First-principles data

SrAg₃Al₂ in #191 was studied in r2SCAN meta-GGA, where its lattice constant a equals 5.797 Å and its lattice constant c equals 4.257 Å.

CuRu2PtZn in C2/c was studied in r2SCAN meta-GGA, where its density equals 12.86 g/cm³, its mean distance to the nearest neighbour equals 2.582 Å, its lattice constant a equals 4.613 Å, its lattice constant b equals 13.35 Å, its lattice constant c equals 4.755 Å and its β of the conventional cell equals 111.8 °.

Within r2SCAN meta-GGA, a slab cut parallel to the (010) plane of Ga (about 12 Å thick, with indium in place of the outermost gallium) (remark: doubtful) is found to have a work function of 3.97 eV.

KAsSe₂ in #9 was studied in HSE06 hybrid DFT, where its computed widest gap near the Fermi level equals 2.291 eV and its computed gap between filled and empty levels equals 2.291 eV.

The (1 0 1) surface plane of Cu₂CoBr₄ in #121 (14.8 Å thick film) was studied in HSE06 hybrid DFT, where its mean distance to the nearest neighbour equals 2.416 Å, its distance between the film's outermost nuclei equals 14.12 Å and its shortest distance between two atoms equals 2.356 Å.

Cu8Pt3 in C2/m was studied in PET-OMat-S (machine-learned potential), where its volume equals 13.0 Å³ per atom.

Niobium substituting for titanium in MgTiTa₂O₈ in #5 (sublattice concentration 1/4) was studied in r2SCAN+D3(BJ), where its net spin moment of the cell equals 1 μB.

The (112̄0) surface plane of HfTaCN in #166 (6.3 Å thick film) was studied in HSE06 hybrid DFT (remark: doubtful: it includes the strain energy of another functional's geometry), where its surface energy equals 3.21 J/m².

The (1 0 0) surface plane of V₈Ni in #139 (17.4 Å thick film) was studied in HSE06 hybrid DFT (remark: doubtful: the cells may be in different spin or electronic states, so their differences needn't come from the stated change), where its work function equals 3.88 eV.

In₃AsSb₂ in #36 was studied in PET-OMat-S (machine-learned potential), where its volume equals 28.2 Å³ per atom.

Within B1WC, Cd₃ZnHgSeTe₄ in #6 (remark: doubtful: it includes the strain energy of another functional's geometry) is found to have an energy of mixing from Cd3Hg2SeTe4 and Cd3Zn2SeTe4 in the R3m structure of -2.075 meV/atom.

Within HSE06+D3(BJ), a neutral V vacancy in MgV2Cl6 in C2/m (27-atom cell, from the pure elements) (remark: not the ground state; doubtful: it includes the strain energy of another functional's geometry) is found to have a formation energy of 4.00 eV.

Within WC, a neutral O interstitial in ZnMnAsO in P4/nmm (32-atom cell) is found to have a density of states within about 0.4 eV of the Fermi level of 0.391 states/eV per atom, a spin polarisation near the Fermi level of 2.15 % and a largest spin moment on one atom of 4.152 μB.

Within PET-MAD-S 1.6 (machine-learned potential), Sc₅CuZn₄ in #123 is found to have a formation energy of -0.40 eV per atom.

Within r2SCAN meta-GGA, Cd substituting for In (next to 4 Ga and 8 In) in In6GaBi in P4/mmm (1 in 24) (remark: doubtful) is found to have a substitution energy of 0.00 eV.

Within OFR2, the (1 1 0) surface plane of Sr₂AgZn in #123 (10.9 Å thick film) is found to have a density of states within about 0.2 eV of the Fermi level of 0.855 states/eV per atom.

Within MACE-MPA-0 (machine-learned potential), Zr₆PtPd in #139 is found to have a volume of 20.8 Å³ per atom.

Within HSE06 hybrid DFT, the neutral antimony vacancy (site 2 of 4) in In₃Ga₄Sb₇ in #119 (supercell size: 28 atoms, reference: pure elements) (remark: doubtful: it includes the strain energy of another functional's geometry) is found to have a formation energy of 2.67 eV.

Neutral rhodium on the chromium site in CrRhPtPd in #6 (supercell size: 32 atoms) was studied in DFT (PBEsol), where its density of states within about 0.4 eV of the Fermi level equals 0.971 states/eV per atom, its spin polarisation near the Fermi level equals 6.56 %, its net spin moment of the cell equals 0.442 μB and its largest spin moment on one atom equals 1.664 μB.

Within optB88-vdW, neutral interstitial aluminum in GaAlS₃ in #155 (supercell size: 70 atoms, reference: pure elements) (remark: doubtful: it includes the strain energy of another functional's geometry) is found to have a formation energy of 1.08 eV.

Mg substituting for Ta in 2H-TaS2 in P63/mmc (1 in 8) was studied in optB88-vdW (remark: doubtful: it includes the strain energy of another functional's geometry), where its substitution energy equals 1.88 eV.

Within DFT (PBEsol), ScPd₂Sn in #194 (remark: without LO-TO splitting) is found to have a highest zone-center phonon of 213 cm⁻¹.

CuAgHgSnS2Se2 in P1 was studied in r2SCAN meta-GGA, where its density equals 6.030 g/cm³, its mean distance to the nearest neighbour equals 2.434 Å, its lattice constant a equals 7.143 Å, its lattice constant b equals 7.189 Å, its lattice constant c equals 8.106 Å and its mean distance from Cu to its 4 nearest neighbours equals 2.379 Å.

Within EV93, Cs₅F₄Cl in #12 is found to have a computed band gap of 5.83 eV.

Within DFT (PBEsol), MnGeO3 in C2/c (remark: not the ground state) is found to have a computed gap between filled and empty levels of 0.020 eV.

Within rVV10, an atomically thin sheet of ordered Hf₀.₆Zr₀.₄Se₂ in #12 (2 ML) is found to have a computed band gap of 0.47 eV.

Within TM, Cs₂SnCl₂I₂ in #139 (remark: doubtful: it includes the strain energy of another functional's geometry) is found to have a formation energy of -1.56 eV per atom.

Within r2SCAN+rVV10, TiSnTe₄ in #36 is found to have a lattice constant a of 3.980 Å, a lattice constant b of 16.27 Å, a lattice constant c of 11.28 Å, a density of 6.156 g/cm³, a mean distance to the nearest neighbour of 2.804 Å and a mean distance from Ti to its 8 nearest neighbours of 2.922 Å.

The neutral nitrogen interstitial in Ir₃B₂ in #43 (supercell size: 30 atoms) was studied in rev-vdW-DF2, where its density of states within about 0.4 eV of the Fermi level equals 0.501 states/eV per atom.

Within r2SCAN+D3(BJ)-ATM, Sc₂InS₄ in #141 is found to have a density of states within about 0.4 eV of the Fermi level of 0.401 states/eV per atom.

Within HSE06 hybrid DFT, Ge substituting for Nb in TlNbOF4 in C2 (1 in 4) (remark: doubtful) is found to have a computed widest gap near the Fermi level of 2.576 eV.

Neutral silicon on the germanium site (site 5 of 5) in ordered Ge₀.₇₅Si₀.₂₅ in #5 (24-atom cell, Ge-rich growth conditions) was studied in PET-OMAD-S (machine-learned potential), where its formation energy equals -0.46 eV.